DFT results

S1 Sc2 Te1 (R3m), Va_S (q = 0), 28-site supercell, all Δμ = 0 relative to the elemental phases; r2SCAN meta-GGA; formation energy E_f: 5.01 eV